DFT results

* Al<sub>2</sub>ZrO<sub>5</sub> [Cmcm, orthorhombic], ε<sub>biax</sub> = +2% in the (001) plane: rigid-ion Morse (force field) energy relative to the unstrained cell 9.227 meV/atom, mean in-plane stress, positive in tension 6.397 GPa
* In3TeSeS [Cm], +2% biaxial strain in the (100) plane: PET-MAD-S 1.6+D3(BJ) (machine-learned potential) energy relative to the unstrained cell 3.212 meV/atom, mean in-plane stress, positive in tension 0.805 GPa
* ordered Hg<sub>0.25</sub>Zn<sub>0.75</sub>Te [P3m1, trigonal], ε<sub>biax</sub> = +3% in the (11-20) plane: Stillinger-Weber (force field) energy relative to the unstrained cell 12.27 meV/atom, mean in-plane stress, positive in tension 2.150 GPa
* V<sub>2</sub>TaTiC<sub>4</sub> [P2/c, monoclinic], ε<sub>biax</sub> = -1.5% in the (100) plane: GFN1-xTB (tight binding) (remark: doubtful: it relaxed to a cell whose proportions differ from the given one's by over 8%) energy relative to the unstrained cell 7.019 meV/atom, mean in-plane stress, positive in tension -9.627 GPa
* stannite-type copper zinc tin selenide, +1.6% axial strain in the [100] direction: r2SCAN energy relative to the unstrained cell 0.793 meV/atom, uniaxial stress, positive in tension 0.731 GPa
* L10 iron platinum [P4/mmm, tetragonal], ε<sub>biax</sub> = +1.6% in the (001) plane: SevenNet-0 (machine-learned potential) energy relative to the unstrained cell 4.718 meV/atom, mean in-plane stress, positive in tension 3.178 GPa
* Fe<sub>2</sub>CoNi [P4/mmm, tetragonal], -2.25% uniaxial deformation along [100], cell otherwise fixed: MEAM (force field) energy relative to the unstrained cell 4.341 meV/atom, uniaxial stress, positive in tension -5.542 GPa
* InGa<sub>3</sub>Al<sub>2</sub>N<sub>6</sub> [Cm, monoclinic], sheared by +1.12% between the [100] and [010] axes: PBE energy relative to the unstrained cell 0.446 meV/atom, shear stress 1.068 GPa
* YScInN<sub>3</sub> [Imm2, orthorhombic], ε<sub>biax</sub> = -2.4% in the (001) plane: PET-OMAD-S (machine-learned potential) energy relative to the unstrained cell 16.99 meV/atom, mean in-plane stress, positive in tension -9.183 GPa
* YScN2 [P3m1], +1% uniaxial strain along [0001]: PET-MAD-S 1.6 (machine-learned potential) energy relative to the unstrained cell 1.395 meV/atom, uniaxial stress, positive in tension 3.383 GPa
* HfZrTi<sub>2</sub>O<sub>8</sub> [C2/m, monoclinic], -2.25% uniaxial deformation along [001], cell otherwise fixed: PBE energy relative to the unstrained cell 5.264 meV/atom, uniaxial stress, positive in tension -6.074 GPa
* Nb<sub>3</sub>AsP<sub>2</sub> [C2, monoclinic], ε<sub>biax</sub> = -1.6% in the (001) plane: PET-OMAD-S (machine-learned potential) energy relative to the unstrained cell 10.34 meV/atom, mean in-plane stress, positive in tension -6.678 GPa
* PbSnSTe [C2/m, monoclinic], -1% axial strain in the [010] direction: PET-MAD-S 1.6 (machine-learned potential) energy relative to the unstrained cell 0.429 meV/atom, uniaxial stress, positive in tension -0.462 GPa
* Ce<sub>3</sub>ZrO<sub>8</sub> [C2/m, monoclinic], (100) biaxial strain, ε<sub>∥</sub> = +1.5%, ε<sub>⊥</sub> = 0: PET-OMat-S (machine-learned potential) energy relative to the unstrained cell 6.981 meV/atom, mean in-plane stress, positive in tension 5.537 GPa
* α-GaAsO4 [P3121], +1% biaxial strain in the (0001) plane: PBE energy relative to the unstrained cell 0.295 meV/atom, mean in-plane stress, positive in tension 0.574 GPa
* Al2O3 [R3m], -0.75% biaxial strain in the (0001) plane: rigid-ion Morse (force field) energy relative to the unstrained cell 1.731 meV/atom, mean in-plane stress, positive in tension -4.252 GPa
* BeGa2O4 [P21/m], +2.4% biaxial strain in the (001) plane: WC energy relative to the unstrained cell 8.108 meV/atom, mean in-plane stress, positive in tension 4.674 GPa
* In<sub>2</sub>AlAsSb<sub>2</sub> [Imm2, orthorhombic], ε<sub>biax</sub> = +3.6% in the (100) plane: PET-OMAD-S+D3(BJ) (machine-learned potential) energy relative to the unstrained cell 21.66 meV/atom, mean in-plane stress, positive in tension 3.170 GPa
* FePt3 [P4/mmm], +1.5% biaxial strain in the (001) plane: CHGNet 0.3.0 (machine-learned potential) energy relative to the unstrained cell 2.515 meV/atom, mean in-plane stress, positive in tension 1.683 GPa
* ordered Cd<sub>0.2</sub>Zn<sub>0.8</sub>S [R3m, rhombohedral], +2.25% uniaxial deformation along [0001], cell otherwise fixed: Stillinger-Weber (force field) energy relative to the unstrained cell 3.507 meV/atom, uniaxial stress, positive in tension 2.268 GPa
* B<sub>2</sub>NP [P3m1, trigonal], +2% axial strain in the [0001] direction: r2SCAN energy relative to the unstrained cell 6.907 meV/atom, uniaxial stress, positive in tension 12.53 GPa
* GeSi4 [Cm], +1% biaxial strain in the (100) plane: GFN1-xTB (tight binding) energy relative to the unstrained cell 2.174 meV/atom, mean in-plane stress, positive in tension 1.536 GPa
* Cu2InAlO4 [C2/m], +0.8% uniaxial strain along [010]: LDA energy relative to the unstrained cell 0.340 meV/atom, uniaxial stress, positive in tension 1.416 GPa
* ZrTiNbN<sub>3</sub> [P3m1, trigonal], sheared by +1.8% between the [11-20] and [0001] axes: PET-OMat-S (machine-learned potential) energy relative to the unstrained cell 1.888 meV/atom, shear stress 3.058 GPa
* ordered GaTe<sub>0.5</sub>Se<sub>0.5</sub> [R3m, rhombohedral], ε<sub>biax</sub> = -2.25% in the (0001) plane: MACE-MPA-0+D3(BJ) (machine-learned potential) energy relative to the unstrained cell 7.325 meV/atom, mean in-plane stress, positive in tension -1.974 GPa
* ordered Ga<sub>0.5</sub>Al<sub>0.5</sub>P [P3m1, trigonal], -1% axial strain in the [1-100] direction: PET-OMAD-S (machine-learned potential) energy relative to the unstrained cell 0.806 meV/atom, uniaxial stress, positive in tension -1.216 GPa
* ordered CdS<sub>0.75</sub>Se<sub>0.25</sub> [P3m1, trigonal], ε<sub>biax</sub> = -1% in the (0001) plane: Stillinger-Weber (force field) energy relative to the unstrained cell 2.114 meV/atom, mean in-plane stress, positive in tension -1.351 GPa
* tetragonal scheelite BiVO4 [I41/a], +0.75% uniaxial strain along [110]: SevenNet-l3i5 (machine-learned potential) energy relative to the unstrained cell 0.296 meV/atom, uniaxial stress, positive in tension 0.966 GPa
* B2 MgSc [Pm-3m, cubic], +1% axial strain in the [110] direction: PET-MAD-S 1.6 (machine-learned potential) energy relative to the unstrained cell 0.589 meV/atom, uniaxial stress, positive in tension 0.808 GPa
* Cd<sub>3</sub>Mg<sub>3</sub>S<sub>5</sub>Te [P3m1, trigonal], sheared by +2.25% between the [0001] and [1-100] axes: PBEsol energy relative to the unstrained cell 0.551 meV/atom, shear stress 0.306 GPa
* KLaZr<sub>2</sub>O<sub>6</sub> [Pmma, orthorhombic], (001) biaxial strain, ε<sub>∥</sub> = +1.5%, ε<sub>⊥</sub> = 0: PBE energy relative to the unstrained cell 6.086 meV/atom, mean in-plane stress, positive in tension 4.785 GPa
* K4NaCl5 [R-3m], -1.2% biaxial strain in the (0001) plane: MACE-MPA-0 (machine-learned potential) energy relative to the unstrained cell 0.770 meV/atom, mean in-plane stress, positive in tension -0.338 GPa